DFT results

[HSE06 hybrid DFT] Pd₅Ag₃ (space group Fmmm, No. 69), (110)-oriented surface, 9.1 Å film: density of states within about 0.2 eV of the Fermi level = 0.380 states/eV per atom
[DFT (PBEsol)] Sc₅Ir₄Pd (space group P4/mmm, No. 123), (110)-oriented surface, 8.9 Å film (remark: doubtful): density of states within about 0.2 eV of the Fermi level = 0.606 states/eV per atom
[r2SCAN meta-GGA] Ta₂MoCo (space group P4/mmm, No. 123), (110)-oriented surface, 6.7 Å film: density of states within about 0.2 eV of the Fermi level = 0.852 states/eV per atom
[HSE06 hybrid DFT] TlInSe (space group C2/m, No. 12), (100)-oriented surface, 21.6 Å film: density of states within about 0.2 eV of the Fermi level = 0.076 states/eV per atom
[SOGGA] Rh₂Ni₃ (space group Immm, No. 71), (001)-oriented surface, 19.2 Å film: density of states within about 0.2 eV of the Fermi level = 1.769 states/eV per atom, spin polarisation near the Fermi level = -29.88 %, largest spin moment on one atom = 0.765 μB
[N12] Mg₂PdSn₂ (space group I4₁/amd, No. 141), (001)-oriented surface, 19.6 Å film: density of states within about 0.2 eV of the Fermi level = 0.354 states/eV per atom
[DFT (PBEsol)] ZrPtGe (space group P63mc), (11-20) surface, 8.6 Å film: density of states within about 0.2 eV of the Fermi level = 0.517 states/eV per atom
[r2SCAN meta-GGA] TiPt (space group Pnma, No. 62), (010)-oriented surface, 8.9 Å film: density of states within about 0.2 eV of the Fermi level = 1.145 states/eV per atom